Computed values

Calculations on an O atom (neighbours Ga at 1.87 Å (which has 4 O), In at 2.07 Å (5 O), In at 2.13 Å (4 O); 3.26 Å from the defect) at an O vacancy (charge 0; the missing O was bonded to 2 In and 1 Ga; nearest metals In at 1.9 Å, In at 1.9 Å, Ga at 3.0 Å, In at 3.1 Å and Ga at 3.5 Å) in a-InGaZnO4 (convolved with a 1 eV broadening function, energies calibrated on the observed peak of ZnO) with LAK with a full core hole on r2SCAN geometries (remark: not checked against measurements; a learned potential made the glass) yield a peak cross-section of the O K-edge absorption (1st of 3 peaks) of 0.82 Mb, a peak cross-section of the O K-edge absorption (2nd of 3 peaks) of 0.62 Mb and a peak cross-section of the O K-edge absorption (3rd of 3 peaks) of 0.54 Mb.